Cr5MgSe8 in F-43m; hybrid DFT (HSE06); calculated VBM–CBM gap 0.00 eV
ordered AgIn0.5Ga0.5O2 in P-3m1; hybrid DFT (HSE06); calculated VBM–CBM gap 1.77 eV
IrNi5 in P-62m, at 16 GPa; WC; calculated VBM–CBM gap 0.00 eV
B5P2NSb2 in R3m; hybrid DFT (HSE06); calculated VBM–CBM gap 0.00 eV
Ba2Fe2O5 in P4/mmm; SCAN (remark: not the ground state); calculated VBM–CBM gap 0.00 eV
21H-SiC in P3m1, +1.5% isotropic strain within the (0001) plane; r²SCAN-L; calculated VBM–CBM gap 1.85 eV [measured: unstrained SiC (hexagonal, c = 1.5117 nm, P63mc): band gap 2.86 eV (300 K)]
C5H8BrIN2OSe in P-1; HSE06+D3(BJ); calculated VBM–CBM gap 3.41 eV
Al2Pd in Fm-3m, -1.5% isotropic strain within the (110) plane; optB88-vdW; calculated VBM–CBM gap 0.00 eV
PbCoGdSi2 in Aem2, at 7.5 GPa; BEEF-vdW; calculated VBM–CBM gap 0.00 eV
CuZr2Hf in P4/mmm; hybrid DFT (HSE06); calculated VBM–CBM gap 0.00 eV
ordered Mg0.5Cd0.5Se0.75Te0.25 in C2; hybrid DFT (HSE06); calculated VBM–CBM gap 2.36 eV
cubic CdSe in F-43m; DFT (PBEsol); calculated VBM–CBM gap 0.47 eV [measured: band gap 1.7 eV (sphalerite, 300 K, direct)]